{"formula": "amorphous InGaZnO4 (a-InGaZnO4)", "case": "O atom (neighbours Zn at 1.87 Å (which has 4 O), Zn at 1.90 Å (3 O), In at 2.04 Å (6 O); 3.32 Å from the defect) at an O vacancy (charge +1; the missing O was bonded to 2 In and 2 Zn; nearest metals Zn at 1.9 Å, In at 2.1 Å, In at 2.4 Å, Ga at 3.0 Å and Zn at 3.4 Å)", "xc": "r²SCAN", "remark": "a learned potential made the glass; it may ionize in a larger cell; this form is never the stable one in HSE06", "atomic s spin population ρs in the PAW sphere [electrons]": 0.006, "p component of the local spin magnetization in the PAW sphere [electrons]": 0.040}